Simulation summary

- BaCaTiSnO6 (space group No. 216): rigid-ion Morse (force field) (remark: doubtful: the cell and its end members may not have kept one structure) energy of mixing from Ba2TiSnO6 and Ca2TiSnO6 in the Fm-3m structure 15.86 meV/atom